| formula | space group | case | method | plasma frequency of the Drude term [eV] |
|---|---|---|---|---|
| Nb₆PdHg | No. 200 | wavelength: 633, thickness: 10 | r2SCAN, from the optical spectrum | 3.65 |
| ScAuSi | No. 187 | - | r2SCAN+rVV10, from the optical spectrum | 1.52 |
| AcPt₂ | No. 191 | wavelength: 633, thickness: 10 | PBE, from the optical spectrum | 3.62 |
| LiNiAs | No. 62 | - | r2SCAN, from the optical spectrum | 4.10 |
| orthorhombic Cr₂B | - | - | r2SCAN, from the optical spectrum | 2.17 |
| Cu₅Sn | No. 155 | wavelength: 633, thickness: 10 | PBE, from the optical spectrum | 6.62 |
| PbMo₂O₆ | No. 123 | wavelength: 633, thickness: 10 | PBEsol, from the optical spectrum | 4.29 |
| KPtSi | No. 62 | wavelength: 633, thickness: 10 | PBEsol, from the optical spectrum | 3.12 |
| Rh2IrPt4Cu2 | I4mm | - | r2SCAN+rVV10, from the optical spectrum | 6.28 |
| CaPt₂Si | No. 180 | - | r2SCAN, from the optical spectrum | 2.65 |
| TiNb₈C₈ | No. 162 | - | r2SCAN, from the optical spectrum | 2.99 |
| Pd₂B | No. 58 | - | r2SCAN, from the optical spectrum | 5.82 |
| Pd₅InSe | No. 123 | - | r2SCAN, from the optical spectrum | 3.37 |
| BaSr | No. 221 | wavelength: 633, thickness: 10 | r2SCAN, from the optical spectrum | 2.33 |
| RbAu2 | P6/mmm | - | r2SCAN+rVV10, from the optical spectrum | 4.32 |
| K2SbTe3 | P4/nmm | - | r2SCAN+rVV10, from the optical spectrum | 6.85 |